Computed values

With DFT-r2SCAN, we obtain for ZrRuFeGe (space group F-43m, cubic) a lattice parameter a of 6.129 Å, a calculated density of 9.255 g cm⁻³ and a mean distance to the closest neighbouring atom of 2.654 Å.
With mTASK, we obtain for Nb4CO2N (space group P4/mmm, tetragonal) a N(E) within ~0.4 eV of E_F of 0.457 states/eV per atom.
Calculations on L12 PdCu3 (space group Pm-3m, cubic) (-0.75% [110] uniaxial strain) with OFR2 yield a strain energy of 0.590 meV per atom and a uniaxial normal stress (compression negative) of -1.209 GPa.
With DFT-PBEsol, we obtain for In2GaPAs2 (space group Imm2, orthorhombic) a volume per atom of 25.3 Å3/atom.
Measurements on SiO2 (amorphous) find an electron mass of 0.5 m_e (film, tunnelling effective mass, thermally grown thin oxide, Fowler-Nordheim tunnelling). With SCAN, we obtain for SiO2 (space group P6322) (-2% uniaxial strain along [1-100]) an electron band mass of 0.57 m₀.
Calculations on KHBr2 (space group I4/mcm, tetragonal) (+4.5% shear, axes [001] and [100]) with DFT-HSE06 yield a theoretical direct band gap of 5.563 eV, a m_h* (harmonic average over directions) of 1.095 m₀, a strain energy of 0.776 meV per atom and a shear stress component of 0.189 GPa.
Calculations on MnCu4Hg5 (space group P4/mmm) (+2.4% biaxial strain in the (001) plane) with DFT-r2SCAN yield a volume per atom of 16.8 Å3/atom.
Calculations on Li2SiWO6 (space group R-3, rhombohedral) (R-3 ordering, 0% unlike pairs) with DFT-r2SCAN yield a volume per atom of 10.0 Å3/atom.